Computed values

Within SevenNet-0 (machine-learned potential), Al1 Dy1 O3 (R-3c, no. 167) is found to have a volume per atom of 10.4 Å³ per atom.

Within PBE, La3ScBr3 (Pm-3m) is found to have a density ρ of 4.810 g/cm3, a mean distance to the closest neighbouring atom of 3.116 Å, an a-axis length of 6.233 Å and a mean Sc-site bond distance (CN = 6) of 3.116 Å.